GaAl6As7 [R3m, #160] was studied in PBE+D3(BJ) (remark: doubtful: it includes the strain energy of another functional's geometry), where its energy of formation equals -0.41 eV per atom.